Calculated properties

formula  case  functional  remark  core-level C 1s binding-energy shift (relative to C bonded to 3 C and Hf in gaseous Hf(MeCp)2Me(OMe)) [eV]  initial-state part of the C 1s shift (relative to C bonded to 3 C and Hf in gaseous Hf(MeCp)2Me(OMe)) [eV]  final-state (screening) part of the C 1s shift (relative to C bonded to 3 C and Hf in gaseous Hf(MeCp)2Me(OMe)) [eV]
α-cristobalite SiO$_{2}$(101) surface with 4.9 single silanol groups per nm²  C atom (in C13H17HfO; bonded to 3 C and Hf; one of 2 alike) of the adsorbed product of the step O-H* + Hf(MeCp)2Me(OMe) → O-Hf(MeCp)2(OMe)* + CH4, surface concentration Γ = 0.61 nm⁻²  r²SCAN ΔSCF on r²SCAN+rVV10 geometries  not checked against measurements; the product may have lower forms  0.28  0.82  -0.54